At the r2SCAN+rVV10 level, monoclinic ZnMnIn4S8 (Cm) shows an exfoliation energy normalised by in-plane area of 34.68 meV/Å^2.